Crystal & Symmetry & System & Functional & Result \\
\hline
TiMo8 & I4/mmm & neutral Ti-on-Mo antisite (next to 6 Mo and 2 Ti), 27-atom cell & DFT (r2SCAN) & average outward movement of the atoms coordinating the defect site 0.021 angstrom; largest atomic shift in the host crystal 0.030 angstrom \\
GaAl₃As₂Sb₂ & R3m & neutral antimony on the arsenic site (Sb_As) (next to 4 Al), 32-atom cell & DFT (r2SCAN) & average outward movement of the atoms coordinating the defect site 0.126 angstrom; largest atomic shift in the host crystal 0.168 angstrom \\
VNbO₄ (vanadium niobium oxide) & C2/c & neutral oxygen vacancy (Vac_O) (3-fold site), 24-atom cell & hybrid DFT (HSE06) & average outward movement of the atoms coordinating the defect site -0.051 angstrom; largest atomic shift in the host crystal 0.616 angstrom \\
Y3Pd12Bi & P4/mmm & neutral Pd vacancy (site 5 of 5), 32-atom cell & DFT (r2SCAN) & average outward movement of the atoms coordinating the defect site -0.025 angstrom; largest atomic shift in the host crystal 0.085 angstrom \\
Ca₂AlGeP & P2₁/m & neutral aluminum vacancy (V_Al), 30-atom cell & DFT (r2SCAN) & average outward movement of the atoms coordinating the defect site 0.071 angstrom; largest atomic shift in the host crystal 0.605 angstrom \\
vacancy-ordered double perovskite rubidium hexaiodotellurate(IV) & P4/mnc & neutral rubidium vacancy (V_Rb), 36-atom cell & DFT (r2SCAN) & average outward movement of the atoms coordinating the defect site 0.050 angstrom; largest atomic shift in the host crystal 0.154 angstrom \\
intermetallic Mg₁₀LaPd₂ & P1̄ & neutral magnesium vacancy (V_Mg) (8-fold site), 26-atom cell & DFT (r2SCAN) & average outward movement of the atoms coordinating the defect site -0.252 angstrom; largest atomic shift in the host crystal 1.356 angstrom \\
intermetallic Cs₂AuBi & Cmcm & neutral bismuth on the gold site (Bi_Au), 32-atom cell & DFT (PBEsol) & average outward movement of the atoms coordinating the defect site -0.026 angstrom; largest atomic shift in the host crystal 0.878 angstrom \\
ZrTi₄NbN₆ (zirconium titanium niobium nitride) & P3m1 & neutral titanium vacancy (V_Ti) (site 3 of 4), 48-atom cell & DFT (r2SCAN) & average outward movement of the atoms coordinating the defect site 0.083 angstrom \\
Ga₆P₅Sb & Cm & neutral phosphorus vacancy (V_P) (site 1 of 3), 36-atom cell & DFT (r2SCAN) & average outward movement of the atoms coordinating the defect site -0.005 angstrom; largest atomic shift in the host crystal 0.336 angstrom \\
intermetallic ScHf₃Zr₂ & P6̄2m & neutral zirconium vacancy (V_Zr), 48-atom cell & DFT (r2SCAN) & average outward movement of the atoms coordinating the defect site -0.012 angstrom; largest atomic shift in the host crystal 0.059 angstrom \\
intermetallic Fe₄Co₃PtNi₂ & Amm2 & neutral platinum vacancy (V_Pt), 50-atom cell & DFT (PBEsol) & average outward movement of the atoms coordinating the defect site -0.085 angstrom; largest atomic shift in the host crystal 0.144 angstrom \\
intermetallic BaMg₆Ga₄ & P6̄m2 & neutral magnesium vacancy (V_Mg) (11-fold site), 33-atom cell & DFT (r2SCAN) & average outward movement of the atoms coordinating the defect site -0.047 angstrom; largest atomic shift in the host crystal 0.096 angstrom \\
In₅AlAs₂Sb₄ & Pmm2 & neutral indium on the antimony site (In_Sb) (site 4 of 4), 24-atom cell & DFT (PBEsol) & average outward movement of the atoms coordinating the defect site -0.006 angstrom; largest atomic shift in the host crystal 0.111 angstrom \\
intermetallic BaZnGa & Pnma & neutral gallium on the zinc site (Ga_Zn), 24-atom cell & DFT (r2SCAN) & average outward movement of the atoms coordinating the defect site -0.031 angstrom; largest atomic shift in the host crystal 0.096 angstrom \\
InWO₄F & C2/m & neutral tungsten vacancy (V_W), 42-atom cell & hybrid DFT (HSE06) & average outward movement of the atoms coordinating the defect site -0.324 angstrom; largest atomic shift in the host crystal 0.838 angstrom \\
YSc5InN7 & R3m & neutral Y-on-Sc antisite (site 2 of 5), 42-atom cell & DFT (r2SCAN) & average outward movement of the atoms coordinating the defect site 0.072 angstrom; largest atomic shift in the host crystal 0.074 angstrom \\
barium yttrium oxide & Fd3̄m & neutral oxygen vacancy (V_O), 28-atom cell & DFT (r2SCAN) & average outward movement of the atoms coordinating the defect site 0.085 angstrom; largest atomic shift in the host crystal 0.113 angstrom \\
K3SiTe3 & C2/m & neutral Te vacancy (7-fold site), 28-atom cell & hybrid DFT (HSE06) & average outward movement of the atoms coordinating the defect site -0.327 angstrom; largest atomic shift in the host crystal 0.348 angstrom \\
Ba₃MgY₃Se₈ (barium magnesium yttrium selenide) & R3̄m & neutral magnesium on the selenium site (Mg_Se) (6-fold site), 30-atom cell & DFT (r2SCAN) & average outward movement of the atoms coordinating the defect site 0.112 angstrom; largest atomic shift in the host crystal 0.125 angstrom \\
intermetallic Sr₃Pt₇Au₂ & C2/m & neutral platinum vacancy (V_Pt) (6-fold site), 36-atom cell & DFT (r2SCAN) & average outward movement of the atoms coordinating the defect site 0.033 angstrom; largest atomic shift in the host crystal 0.079 angstrom \\
Mn₃Sn₂S₂ (manganese tin sulfide) & R3̄m & neutral tin vacancy (V_Sn) (6-fold site), 28-atom cell & DFT (PBEsol) & average outward movement of the atoms coordinating the defect site 0.092 angstrom; largest atomic shift in the host crystal 0.107 angstrom \\
Ba3Nb2S7 & I4/mmm & neutral Ba vacancy (12-fold site), 24-atom cell & DFT (r2SCAN) & average outward movement of the atoms coordinating the defect site 0.013 angstrom; largest atomic shift in the host crystal 0.056 angstrom \\
In3Ga2AlAs6 & Pm & neutral As-on-Ga antisite (site 1 of 2), 24-atom cell & DFT (r2SCAN) & average outward movement of the atoms coordinating the defect site 0.101 angstrom; largest atomic shift in the host crystal 0.142 angstrom \\